Simulation summary

DFT-r2SCAN run on near-interface Si dangling bond backbonded to 2 Si + 1 O, SiO2 on Si(001), model 3, 0.7 Å into the Si from interface 2, total charge 0, reaction: Si-H + H′2 → Si-H′ + HH′ (remark: one path at one site in one model; the same calculation in HSE06 missed its lab check) finished: relative energy of the initial configuration (zero: neutral passivated defect alone + gaseous H2) = 0.73 eV, energy of the transition state with respect to a lone neutral passivated site and a free H2 molecule = 2.20 eV
RPBE run on an As dangling bond (backed by one As, one Ga and one In) near the interface of Al2O3 on As-terminated In0.5Ga0.5As(001), 1.4 Å into the In0.5Ga0.5As from interface 2, the lower As-terminated (001) face of In0.5Ga0.5As against Al2O3, total charge 0, reaction: As-H + H′2 → As-H′ + HH′ (remark: one path at one site in one model; an end point may not be fully relaxed; the path dips below its start; not checked against measurements) finished: relative energy of the initial configuration (zero: neutral passivated defect alone + gaseous H2) = 0.47 eV
RPBE run on N dangling bond back-bonded to two Si atoms near the nitrided SiO2/Si0.75Ge0.25(110) interface, with the Si0.75Ge0.25 strained to Si, 0.3 Å into the amorphous SiO2 from interface 2, total charge 0, reaction: N-H + H′2 → N-H′ + HH′ (remark: one path at one site in one model; the same calculation in HSE06 missed its lab check) finished: relative energy of the initial configuration (zero: neutral passivated defect alone + gaseous H2) = 0.65 eV, energy of the transition state with respect to a lone neutral passivated site and a free H2 molecule = 3.85 eV, final-state energy E_FS measured from the neutral passivated site and gas-phase H2 at infinite separation = 0.65 eV
r²SCAN+rVV10 run on an N dangling bond (backed by two Al and one Ga) near the interface of SiO2 on the polar faces of Al0.25Ga0.75N, 0.8 Å into the Al0.25Ga0.75N from interface 2, the N face, (000-1), of Al0.25Ga0.75N against SiO2, total charge 0, reaction: N-H + H′2 → N-H′ + HH′ (remark: one path at one site in one model; not checked against measurements) finished: relative energy of the initial configuration (zero: neutral passivated defect alone + gaseous H2) = 0.47 eV, energy of the transition state with respect to a lone neutral passivated site and a free H2 molecule = 1.98 eV, final-state energy E_FS measured from the neutral passivated site and gas-phase H2 at infinite separation = 0.47 eV
DFT-r2SCAN run on near-interface N dangling bond back-bonded to three Ga for SiO2 on polar GaN faces, 0.9 Å into the GaN from interface 2, the N face, (000-1), of GaN against SiO2, total charge 0, reaction: N-H + H′2 → N-H′ + HH′ (remark: one path at one site in one model; not checked against measurements) finished: relative energy of the initial configuration (zero: neutral passivated defect alone + gaseous H2) = -0.01 eV, energy of the transition state with respect to a lone neutral passivated site and a free H2 molecule = 2.43 eV, final-state energy E_FS measured from the neutral passivated site and gas-phase H2 at infinite separation = -0.01 eV